Within r²SCAN, AlIn2Sc3 [P4/mmm, tetragonal] (remark: doubtful) is found to have a basal-plane resistivity due to electron-phonon scattering at 300 K of 26.68 μΩ-cm, a c-axis ρe-ph at 300 K of 34.12 μΩ-cm, an electron-phonon interaction constant lambda of 0.250 and an average distance an electron travels between collisions at 300 K of 6.214 nm. PtB (platinum monoboride) [P-3m1, trigonal] was studied in GGA-PBEsol, where its basal-plane resistivity due to electron-phonon scattering at 300 K equals 9.715 μΩ-cm, its c-axis ρe-ph at 300 K equals 26.02 μΩ-cm, its electron-phonon interaction constant lambda equals 0.103 and its average distance an electron travels between collisions at 300 K equals 32.09 nm. Within r²SCAN, Li2Pt3 [P-3m1, trigonal] is found to have a basal-plane resistivity due to electron-phonon scattering at 300 K of 3.398 μΩ-cm, a c-axis ρe-ph at 300 K of 223.7 μΩ-cm, an electron-phonon interaction constant lambda of 0.279 and an average distance an electron travels between collisions at 300 K of 20.50 nm. Within r²SCAN, Ti2CN [P-3m1, trigonal] is found to have a basal-plane resistivity due to electron-phonon scattering at 300 K of 22.31 μΩ-cm, a c-axis ρe-ph at 300 K of 41.16 μΩ-cm, an electron-phonon interaction constant lambda of 0.520 and an average distance an electron travels between collisions at 300 K of 7.268 nm. PdAg [I4_1/amd, tetragonal] was studied in r²SCAN, where its basal-plane resistivity due to electron-phonon scattering at 300 K equals 2.681 μΩ-cm, its c-axis ρe-ph at 300 K equals 3.688 μΩ-cm, its electron-phonon interaction constant lambda equals 0.058 and its average distance an electron travels between collisions at 300 K equals 65.91 nm. Within r²SCAN, Al6TaCu [P4/mmm, tetragonal] is found to have a basal-plane resistivity due to electron-phonon scattering at 300 K of 23.34 μΩ-cm, a c-axis ρe-ph at 300 K of 30.01 μΩ-cm, an electron-phonon interaction constant lambda of 0.851 and an average distance an electron travels between collisions at 300 K of 4.627 nm. AuCaSi [P-6m2, hexagonal] (cell parameters taken from SrAuSi) was studied in GGA-PBEsol, where its basal-plane resistivity due to electron-phonon scattering at 300 K equals 15.45 μΩ-cm, its c-axis ρe-ph at 300 K equals 57.06 μΩ-cm, its electron-phonon interaction constant lambda equals 0.473 and its average distance an electron travels between collisions at 300 K equals 7.154 nm. AuPd2La [R-3m, rhombohedral] was studied in r²SCAN, where its basal-plane resistivity due to electron-phonon scattering at 300 K equals 15.00 μΩ-cm, its c-axis ρe-ph at 300 K equals 46.52 μΩ-cm, its electron-phonon interaction constant lambda equals 0.390 and its average distance an electron travels between collisions at 300 K equals 7.642 nm. TaRh2Ga [I4/mmm] was studied in r²SCAN, where its basal-plane resistivity due to electron-phonon scattering at 300 K equals 92.09 μΩ-cm, its c-axis ρe-ph at 300 K equals 14.90 μΩ-cm, its electron-phonon interaction constant lambda equals 0.277 and its average distance an electron travels between collisions at 300 K equals 9.568 nm. Within r²SCAN, Al2PtTi [P4/mmm, tetragonal] is found to have a basal-plane resistivity due to electron-phonon scattering at 300 K of 24.08 μΩ-cm, a c-axis ρe-ph at 300 K of 18.72 μΩ-cm, an electron-phonon interaction constant lambda of 0.307 and an average distance an electron travels between collisions at 300 K of 13.95 nm. CuRu2 [I4/mmm, tetragonal] was studied in GGA-PBEsol, where its basal-plane resistivity due to electron-phonon scattering at 300 K equals 5.735 μΩ-cm, its c-axis ρe-ph at 300 K equals 10.57 μΩ-cm and its average distance an electron travels between collisions at 300 K equals 11.00 nm. AlB2 (aluminum diboride) [P6/mmm, hexagonal] was studied in GGA-PBEsol, where its basal-plane resistivity due to electron-phonon scattering at 300 K equals 3.797 μΩ-cm, its c-axis ρe-ph at 300 K equals 3.269 μΩ-cm, its electron-phonon interaction constant lambda equals 0.425 and its average distance an electron travels between collisions at 300 K equals 29.10 nm.